{"formula": "Ba3Ga2Ge2", "sg": "Immm", "xc": "GGA-PBEsol", "B_0 [GPa]": 36}